| Compound | Case | Method | Mean Born effective charge of Sc [e] | Mean Born effective charge of Hf [e] | Mean Born effective charge of Zr [e] | Mean Born effective charge of O [e] |
|---|---|---|---|---|---|---|
| polar orthorhombic (Pca21) Hf0.5Zr0.5O2 with Sc on 12.5% of the cation sites and compensating vacancies on 3.12% of the O sites | (001) film at +2% biaxial strain, one quasi-random Hf14Zr14Sc4O62 cell | r2SCAN+rVV10 | 3.92 | 5.18 | 5.27 | -2.61 |